First-principles data

Bi$_{2}$LaO$_{4}$I (P4/mmm, tetragonal) | HSE06 hybrid DFT | calculated widest gap in the density of states around E$_{F}$: 1.979 eV | calculated HOMO-LUMO energy gap ΔE$_{HL}$: 1.979 eV
CdSbSe2I (C2/m) | HSE06 hybrid DFT | formation energy: -0.51 eV atom⁻¹